First-principles data

r2SCAN+rVV10 run on ruthenium (10-10) surface, bare before adsorption, with 8.7 × 10¹⁴ Br atoms/cm² adsorbed, simulation cell with a 0.92 nm² cross-section parallel to the surface (remark: from a provisional projection; r2SCAN+rVV10's magnetism here may be an artefact) finished: Br-Ru ICOHP (avg.), added Br attached to 3 Ru = -1.66 eV, mean bromine–ruthenium bond order (ICOBI) for added bromine bound to 3 Ru = 0.26